{"compound": "amorphous InGaZnO4 of low density (5.24 g/cm³)", "system": "O atom (bonded to 2 In and 1 Zn at 1.94 to 2.08 Å), defect-free, quenched sample 7", "method": "HSE06 on r2SCAN geometries", "remark": "such values missed their lab check; a learned potential made the glass", "nuclear quadrupole coupling constant C_Q of ¹⁷O [MHz]": 5.60}
{"compound": "a-In–Ga–Zn–O with cation ratio In:Ga:Zn = 4:2:3", "system": "O atom (bonded to 3 In; 3.51 Å from the defect) at interstitial H (charge -1; as a hydroxyl; nearest metals Zn at 2.7 Å, Ga at 2.7 Å, Zn at 2.7 Å, In at 2.8 Å and In at 3.0 Å)", "method": "DFT-r2SCAN", "remark": "such values missed their lab check; a learned potential made the glass; metals trap two of the electrons, and in HSE06 such forms are almost never as stable as charge +1; includes a lasting rearrangement of the glass", "nuclear quadrupole coupling constant C_Q of ¹⁷O [MHz]": 5.60, "electric field gradient asymmetry parameter": 0.53}
{"compound": "a-In–Ga–Zn–O with cation ratio In:Ga:Zn = 2:1:2", "system": "O atom (bonded to 1 In, 1 Ga and 1 Zn at 1.92 to 2.04 Å), defect-free, quenched sample 2", "method": "LAK on r2SCAN geometries", "remark": "such values missed their lab check; a learned potential made the glass", "nuclear quadrupole coupling constant C_Q of ¹⁷O [MHz]": 2.71}
{"compound": "amorphous In-Ga-Zn oxide (In:Ga:Zn = 3:1:1)", "system": "O atom (bonded to 4 In; 3.27 Å from the defect) at an O vacancy (charge 0; the missing O was bonded to 3 In; nearest metals In at 1.7 Å, In at 2.0 Å, In at 2.6 Å, Zn at 3.3 Å and In at 3.6 Å)", "method": "DFT-r2SCAN", "remark": "such values missed their lab check; a learned potential made the glass", "nuclear quadrupole coupling constant C_Q of ¹⁷O [MHz]": -2.31, "electric field gradient asymmetry parameter": 0.52}
{"compound": "amorphous In-Ga-Zn oxide (In:Ga:Zn = 1:3:6)", "system": "O atom (bonded to 1 In, 1 Ga and 2 Zn; 3.99 Å from the defect) at interstitial H (charge -1; as a hydroxyl; nearest metals Zn at 2.5 Å, Ga at 2.5 Å, In at 2.6 Å, Zn at 2.6 Å and Zn at 2.9 Å)", "method": "LAK on r2SCAN geometries", "remark": "such values missed their lab check; a learned potential made the glass; metals trap two of the electrons, and in HSE06 such forms are almost never as stable as charge +1; includes a lasting rearrangement of the glass", "nuclear quadrupole coupling constant C_Q of ¹⁷O [MHz]": -2.56}